Calculated properties

* SiO₂(101) (α-cristobalite, OSiMe3: 2.4 nm⁻², OH: 2.4 nm⁻²), C atom (in a molecule with no bond to the surface; bonded to 3 H and C) of intact adsorbed acetic acid, adsorption density 0.61 nm⁻²: PBEsol ΔSCF on r2SCAN+rVV10 geometries (remark: its lab check passed, but had no case like this; one of several forms of this termination; at best metastable, as a reacted form is lower) binding energy E_b of the carbon 1s level with respect to the vacuum level of the surface without adsorbates (calibrated to one measured line) 290.52 eV